Calculated properties

When Ba on Hf's site next to a vacancy of O in monoclinic HfO2 (P21/c) (charge -3, spin 1/2, on the O site with 3 Hf at a mean 2.08 Å, about C1 symmetry, nucleus: Hf with 7 O at 2.11 to 2.24 Å, 3.23 Å from the atom with the most spin) is calculated with PBEsol on HSE06 geometries (remark: hardly checked against measurements for such a metal; the orbital term is left out, and may be large; the isotropic part lacks core polarization), the isotropic ¹⁷⁷Hf hyperfine coupling a is -5.82 MHz and the axial ¹⁷⁷Hf hyperfine coupling b (A∥ = a + 2b) is 3.51 MHz.